Simulation summary

Task: estimate the HISS result for bromine on the oxygen site in monoclinic hafnium oxide (oxygen site having 3 hafnium neighbours, mean distance 2.08 Å, excess of spin-up over spin-down worth 1 μB at charge +4 and 0 μB at charge +3) (remark: it has rearranged away from the named sites; one charge is never the lowest (negative U)).
Answer: ΔQ (+4/+3) 3.89 amu^½ Å and ΔR_max between charge states +4 and +3 0.20 Å

Task: estimate the HISS result for F on C's site in 4H-SiC [P63mc] (on the quasi-cubic site of C, net spin 0 μB at charge +1 and 1 μB at charge 0).
Answer: ΔQ (+1/0) 2.04 amu^½ Å and ΔR_max between charge states +1 and 0 0.31 Å

Q: What does r²SCAN give for Se on O's site in alpha-quartz SiO2 [P3221] (net spin 1 μB at charge -1 and 0 μB at charge -2, in a metastable form at charge -2) (remark: one charge is never the lowest (negative U); it has rearranged away from the named sites; one charge would lose its carrier to a band)?
A: The ΔQ (-1/-2) is 17.10 amu^½ Å and the ΔR_max between charge states -1 and -2 is 1.52 Å.

Q: What does DD-r2SCAN give for titanium in an interstitial position in β-silicon nitride [P63/m, hexagonal] (total spin moment of 3 μB in the +1 charge state and 2 μB in the 0 charge state) (remark: one charge is never the lowest (negative U))?
A: The ΔQ (+1/0) is 1.56 amu^½ Å and the ΔR_max between charge states +1 and 0 is 0.18 Å.

Q: What does HISS give for Se on Si's site in diamond cubic Si [Fd-3m] (net spin 1 μB at charge +1 and 0 μB at charge 0)?
A: The ΔQ (+1/0) is 0.33 amu^½ Å and the ΔR_max between charge states +1 and 0 is 0.02 Å.

Q: What does r²SCAN give for Sb on N's site in wurtzite GaN [P63mc] (net spin 2 μB at charge +2 and 1 μB at charge +1) (remark: the spin is unsure)?
A: The ΔQ (+2/+1) is 1.53 amu^½ Å and the ΔR_max between charge states +2 and +1 is 0.08 Å.